Simulation summary

CCSD(T)//ωB97X-D3(BJ) predicts that the gas-phase ligand-exchange reaction Ta(CH3)3Cl2 + Al(CH3)3 → Ta(CH3)4Cl + Al(CH3)2Cl (remark: not checked against measurements) has a ΔH_rxn at 298 K of 23.2 kJ/mol.